DFT results

Formula; Symmetry; System; Method; Remark; Result
α-cristobalite SiO2(101) with 4.9 × 10¹⁴ F atoms per cm²; -; ligand transfer F* + AlCl(CH3)2 → CH3* + AlFCl(CH3), which hands CH3 to a top Si atom (originally bonded to 3 O and 1 F), 1.63 nm² slab cell; transition-state theory on RPBE//r²SCAN+rVV10; "r2SCAN+rVV10 missed its lab check on barriers; a higher saddle may lie on the way"; "log10 of the rate of crossing the barrier in s⁻¹ (from the gas at 1 Torr, per free site, 150 °C) -15.2; log10 of the rate of crossing the barrier in s⁻¹ (from the gas at 1 Torr, per free site, 250 °C) -12.4; log10 of the rate of crossing the barrier in s⁻¹ (from the gas at 1 Torr, per free site, 350 °C) -10.6"
fluorinated rutile SnO2(110) (9.3 F/nm²); -; reaction Sn* + 4 F* + 4 Sn(acac)2(g) → Sn vacancy + Sn(acac)4(g) + 4 SnF(acac)(g) at a top Sn atom (originally bonded to 5 O and 1 F), 1.29 nm² slab cell; rev-vdW-DF2//r²SCAN+rVV10; "r2SCAN+rVV10 missed its lab check on which materials etch; sensitive to the slab's thickness"; overall reaction energy per atom removed 4.23 eV
vapor-phase ligand metathesis of BCl3 with SiH4 giving BHCl2 and SiH3Cl; -; -; ωB97X-D3(BJ); -; "activation entropy at 298 K and 1 bar (from separated reactants, singlet path) -134.4 J/(mol K); zero-point contribution to the activation enthalpy (from separated reactants, singlet path) 11.3 kJ/mol"
Si(100)-(2×1) surface with all dimers doubly occupied by Br (one per dimer atom); -; one impact of a neutral 25 eV Ar atom, incident along the normal, aimed at a point 0.1 Å from the highest Si atom, on a line that passes 0.77 Å from Br 2.1 Å above the top and 0.10 Å from Si at the top, slab at 0 K, depths below the host's highest atom, negative above it; r²SCAN molecular dynamics; one trajectory, not a mean; "kinetic energy of the slab (at 39.3 fs) 13.77 eV; kinetic energy of the slab (at 50.3 fs) 14.77 eV; kinetic energy of the slab (at 67 fs) 16.95 eV; kinetic energy of the slab (at 81.9 fs) 15.70 eV; kinetic energy of the slab (at 95.2 fs) 13.09 eV; kinetic energy of the slab (at 108.8 fs) 10.79 eV"
Ge(111), with one H on each top Ge atom; -; etch step (*Ge)3GeF + HF(g) → (*Ge)2GeF2 + *GeH (HF breaking the Ge-Ge back bond), 1.25 nm² cell; r²SCAN+rVV10; -; "zero-point correction to the activation barrier (from the adsorbed state) -0.15 eV; zero-point correction to the transition-state energy (relative to the separated reactants) -0.07 eV; zero-point correction to the adsorption energy before reaction 0.08 eV; zero-point correction to the reaction energy (from the separated reactants to the product) 0.01 eV"
an adlayer of Me-amd on Si-terminated IrSi(011) (axes b < a < c); -; 1.57 nm² cell, Me-amd: N,N'-dimethylacetamidinate; rev-vdW-DF2; not checked against measurements; "mean formation energy per adsorbate (0.6 per nm², against CH4(g), NH3(g) and H2(g)) 2.43 eV; mean formation energy per adsorbate (1.3 per nm², against CH4(g), NH3(g) and H2(g)) 2.49 eV; mean formation energy per adsorbate (1.9 per nm², against CH4(g), NH3(g) and H2(g)) 2.60 eV; mean formation energy per adsorbate (2.5 per nm², against CH4(g), NH3(g) and H2(g)) 2.65 eV; mean formation energy per adsorbate (3.2 per nm², against CH4(g), NH3(g) and H2(g)) 2.87 eV; mean formation energy per adsorbate (3.8 per nm², against CH4(g), NH3(g) and H2(g)) 3.16 eV"
InGaZnO4; P2/m; N on O's site next to N on O's site, with its cations ordered, in its lowest form at each charge; DFT-HSE06; "the spin is unsure; the supercell may bias an open shell's anisotropy; its two charges lie on unlike sites or axes; a charge isn't stable at this strain; not checked against measurements"; "transition level above the valence band top at a hydrostatic volume change of +1.5% (+2/+1) 2.208 eV; transition level above the valence band top at +2% biaxial strain in the (001) plane (+2/+1) 2.280 eV"
gaseous IrMeF2; -; name: difluoro(methyl)iridium; binary-encounter-Bethe (BEB) theory on Hartree-Fock orbitals with an ωB97M-V threshold; "not checked against measurements; Hartree-Fock's electronic state may differ from DFT's"; "electron-impact ionization rate coefficient (Maxwellian electrons, kT = 2 eV) 1e-16 m³/s; electron-impact ionization rate coefficient (Maxwellian electrons, kT = 3 eV) 1e-15 m³/s; electron-impact ionization rate coefficient (Maxwellian electrons, kT = 5 eV) 8.1e-15 m³/s; electron-impact ionization rate coefficient (Maxwellian electrons, kT = 10 eV) 5.1e-14 m³/s"
Cl substituting for Ni at the metastable form of the coincidence interface of Si-terminated NiSi2(111) with O-terminated α-quartz SiO2(0001); -; interfacial solute density of one atom per 0.88 nm², 7:4 surface cells in coincidence at 19.1°, SiO2 side strained by 2.4% and 2.4%; RPBE; "the same calculation in r2SCAN missed its lab check; an idealized interface, with no sites tried inside the SiO2; the partner has distorted; the clean interface may be only metastable; a lower, rearranged form isn't counted; the fracture surfaces are metastable; the conductor would break within itself first; the bare oxygen-rich face may have a lower form"; Rice-Wang change in the work of separation per solute atom (negative if embrittling) (solute on the NiSi2 fracture surface) -1.55 eV
an isolated pair of neutral Cu and Tc atoms; -; lowest electronic state found, relative to the separate atoms; scalar-relativistic CCSD(T); not checked against measurements; "interaction energy (0.7 Å apart) 562.7 eV; interaction energy (0.8 Å apart) 323.0 eV; interaction energy (1.3 Å apart) 29.71 eV; interaction energy (1.4 Å apart) 19.02 eV; interaction energy (1.6 Å apart) 7.309 eV; interaction energy (1.8 Å apart) 2.052 eV"
amorphous indium gallium zinc oxide (In:Ga:Zn = 1:3:6 in atomic ratio) with interstitial oxygen; -; at a site where it rests at charge 0 as a peroxide ion, with O bonded to Ga at 1.92 Å, Zn at 2.23 Å, and O bonded to Ga at 1.92 Å, Ga at 1.94 Å, Fermi level at the conduction band minimum, against ½O2; HISS; "a learned potential made the glass; not checked against measurements, and a related check on crystals missed; one site in one model"; "formation energy (charge 0) 1.02 eV; formation energy (charge -2) -2.24 eV"
gas-phase ion-pair process e⁻ + Hf(SiCl3)Cl3 → HfCl3⁺ + SiCl3⁻ + e⁻; -; -; r²SCAN-D4//ωB97X-D3(BJ); not checked against measurements; thermochemical threshold energy at 0 K 7.68 eV
Cu2O(100) with 5.6 bridging OH per 100 Å² (model for the native oxide on copper); -; reaction OH* + AcOH → OAc* + H2O (AcOH = acetic acid), surface cell area 1.43 nm², p = 10 Pa; transition-state theory on HSE06-D3(BJ)//r²SCAN+rVV10; r2SCAN+rVV10 missed its lab check on sticking probabilities; "log10 of the net rate per site in s⁻¹, ignoring competing reactions (150 °C) 3.4; log10 of the net rate per site in s⁻¹, ignoring competing reactions (250 °C) 2.9; log10 of the net rate per site in s⁻¹, ignoring competing reactions (350 °C) 2.5; log10 of the net rate per site in s⁻¹, ignoring competing reactions (450 °C) 2.1"
polar Pca2₁ HfO2 with cation-site fractions of 3.12% Sc and 3.12% Ta; -; zero external stress, random alloy modelled by one Hf30ScTaO64 SQS; r²SCAN+rVV10; not checked against measurements; mean optical permittivity 4.77
amorphous Al2O3 with 7.2 F per nm²; -; N atom (bonded to 2 H and N, and to Al of the surface) of intact adsorbed N2H4, coverage 0.90 per nm²; HSE06 ΔSCF on r²SCAN+rVV10 geometries; "its lab check passed, but had no case like this; one small patch, and a learned potential made the glass; the surface is metastable, as it has a lower form"; core-level N 1s binding energy (from the vacuum level of the adsorbate-free surface, calibrated to one measured line) 408.41 eV
gaseous ReMe; -; name: methylrhenium; binary-encounter-Bethe (BEB) theory on Hartree-Fock orbitals with an ωB97M-V threshold; "not checked against measurements; Hartree-Fock's electronic state may differ from DFT's"; "total electron-impact ionization cross section at 50 eV 8.77 Å²; total electron-impact ionization cross section at 70 eV 8.88 Å²; total electron-impact ionization cross section at 100 eV 8.42 Å²; total electron-impact ionization cross section at 200 eV 6.52 Å²; total electron-impact ionization cross section at 500 eV 3.79 Å²; total electron-impact ionization cross section at 1000 eV 2.29 Å²"
cyclo[CH(SiH2)CHCHCHCH](a) → Cp(a) + SiH2(a) step on a Mo3Si(110) slab with Si termination; -; -; optB88-vdW//rev-vdW-DF2; the same calculation in rev-vdW-DF2 missed its lab check; activation barrier from the adsorbed reactant 0.29 eV
gaseous Ru(allyl)(CO)3; -; name: (allyl)tricarbonylruthenium; ωB97X-D3(BJ); -; "shortest Ru-C distance (center to ligand) 1.916 Å; longest Ru-C distance (center to ligand) 2.236 Å; smallest C-Ru-C angle 96 degrees; largest C-Ru-C angle 98 degrees; smallest C-Ru-allyl angle 101 degrees; largest C-Ru-allyl angle 128 degrees"
tetragonal SnO; -; Fe_Sn center; r²SCAN+rVV10; -; "distance from the Fe atom to its nearest neighbour, O (charge 0) 1.99 Å; displacement of the Fe atom from the lattice site (charge 0) 0.61 Å"
clean (110) surface of tungsten; -; "tetrakis(ethylmethylamido)hafnium adsorbed on a full inhibitor layer of acetic acid (bound by AcOH → C2H3O2* + ½ H2; 7.4 per nm²), surface cell area 1.48 nm², p = 10 Pa"; transition-state theory on r²SCAN+rVV10; "not checked against measurements; with estimated vibrations"; log10 of the equilibrium fractional coverage by the intact molecule, ignoring reactions (250 °C) -10.9
GaP; F-43m; in tension along [100], other stresses relaxed; DFT-r2SCAN; -; "volume change (at 30% tensile strain) 18.8 %; volume change (at 32.5% tensile strain) 20.1 %; volume change (at 35% tensile strain) 21.2 %; volume change (at 37.5% tensile strain) 21.7 %"
GaAs; -; B_Ga center, defect conc. 1E20/cm³, charge 0; r²SCAN + T-matrix and Boltzmann transport; this method missed its lab check; "mean phonon-defect scattering rate from the mass change alone (0.5 THz) 0.0076 ns⁻¹; mean phonon-defect scattering rate from the mass change alone (1 THz) 0.13 ns⁻¹; mean phonon-defect scattering rate from the mass change alone (1.5 THz) 0.82 ns⁻¹; mean phonon-defect scattering rate from the mass change alone (2 THz) 4.5 ns⁻¹; mean phonon-defect scattering rate from the mass change alone (3 THz) 36 ns⁻¹; mean phonon-defect scattering rate from the mass change alone (4 THz) 11 ns⁻¹"
(110) face of zinc-blende ZnS covered with one H2S per outermost zinc atom, with one in three molecules dissociated into SH and H; -; band of the torsion of SH2 bonded to Zn (2 modes per cell), 1.2 nm² per periodic cell; DFT-PBEsol; -; harmonic wavenumber (intensity-weighted mean) 373 cm-1
decomposition of surface-bound SiHCl to surface-bound SiH and chlorine adatom on Cu(111); -; -; rev-vdW-DF2; -; "Si-Cl distance in the transition state (breaking bond) 2.67 Å; magnitude of the transition state's imaginary frequency (rigid slab) 104 cm-1; net Bader charge on the adsorbate in the transition state -0.12 e; zero-point correction to the forward barrier -0.03 eV"